First-principles data

formula  space group  method  density [g/cm³]  mean distance to the nearest neighbour [Å]  lattice constant a [Å]  lattice constant b [Å]  lattice constant c [Å]  mean distance from the In site to its 4 nearest neighbours [Å]
orthorhombic In2PAs  Pmn2_1  PBEsol  5.207  2.567  4.222  7.314  6.929  2.591